MnFeP$_{2}$ (space group #31) (shear strain of +4.5% between the [001] and [100] directions) was studied in DFT (PBEsol), where its DOS within ~0.2 eV of E$_{F}$ equals 0.630 states/eV per atom, its spin polarization near E$_{F}$ equals -50.10 %, its maximum spin magnetic moment on a single atom equals 0.738 Bohr magnetons, its ΔE vs. the undeformed cell equals 11.15 meV per atom and its shearing stress equals 7.127 GPa.
Within DFT (r2SCAN), PdNiGe$_{2}$ (space group #31) (-1% [001] uniaxial strain) is found to have a DOS within ~0.2 eV of E$_{F}$ of 0.294 states/eV per atom, a ΔE vs. the undeformed cell of 0.587 meV per atom and a σ (uniaxial, tension positive) of -1.165 GPa.
Within DFT (PBE), Fe$_{2}$GeS$_{4}$ (iron germanium sulfide) (space group #227) (+1.6% equibiaxial strain in (001), other strain components zero) is found to have a DOS within ~0.4 eV of E$_{F}$ of 0.548 states/eV per atom.
W$_{3}$MoO$_{12}$ (space group #107) (+2.4% biaxial strain parallel to (001)) was studied in PW91 (remark: doubtful: the gap is so narrow that the bands may be inverted), where its electron effective mass m* equals 0.22 m_0.
Within DFT (PBEsol), Sn$_{3}$N$_{4}$ (tin nitride) (space group #159) is found to have a ρ$_{calc}$ of 5.788 g/cm3, a nearest-neighbor distance averaged over all atoms of 2.030 angstrom, a unit-cell parameter a of 9.105 angstrom, a c-axis lattice parameter of 6.588 angstrom and a mean Sn-site bond distance (CN = 4) of 2.041 angstrom. As measured, Sn3N4 (γ, spinel, Fd-3m) has a density of 7.42 g/cm³.
PbTaNb2O6 (space group Amm2) was studied in DFT (LDA), where its formation energy per atom equals -2.27 eV atom⁻¹.
Within SCAN, a 2D sheet of MnBiSbTe$_{4}$ is found to have a maximum spin magnetic moment on a single atom of 4.257 Bohr magnetons.
Within DFT (PBE), BaSrZr$_{2}$O$_{6}$ (space group #123) (-2.4% biaxial strain parallel to (110)) is found to have a mean atomic volume of 14.4 Å³ per atom.
BaAg2TiSe4 (space group I222) (-3% biaxial strain in the (010) plane, other dimensions held) was studied in DFT (PBEsol), where its nearest-neighbor distance averaged over all atoms equals 2.531 angstrom, its minimum distance from Se to its nearest neighbors equals 2.384 angstrom and its d$_{max}$ from Se to its first coordination shell equals 2.515 angstrom.
Within HSE03, InLi3O2 (space group R-3m) (at 7.5 GPa) is found to have a calculated band gap of 1.01 eV.
Within EAM (force field), W4CoCu (space group R-3m) (remark: doubtful: it relaxed to a cell whose proportions differ from the given one's by over 8%) is found to have a mean atomic volume of 17.1 Å³ per atom.
Within DFT (r2SCAN), Mg$_{2}$ZnO$_{3}$ (space group #164) is found to have a calculated smallest direct gap of 3.983 eV.
GeSi$_{3}$O$_{8}$ (space group #65) (+2.4% biaxial strain parallel to (001)) was studied in DFT (PBE), where its harmonic average of the effective mass of holes over crystal directions equals 1.423 m_0.
W2Ti2SeSTe6 (space group Pm, No. 6) (ε_biax = +1.5% in the (001) plane, all other strains zero) was studied in rev-vdW-DF2, where its calculated band gap equals 0.00 eV.
Al$_{2}$PAs (space group #160) (under 8 GPa) was studied in GW (G₀W₀@PBE), where its calculated smallest direct gap equals 2.902 eV.
HfWO$_{4}$ (space group #123) (+1.5% [001] uniaxial strain) was studied in DFT (PBEsol), where its calculated band gap equals 0.00 eV.